Calculated properties

DFT-r2SCAN predicts that HfTi3CN2 [P1] (remark: doubtful) has a ΔH_mix relative to Hf4CN2 (P1) and Ti4CN2 (P1) of 21.30 meV/atom.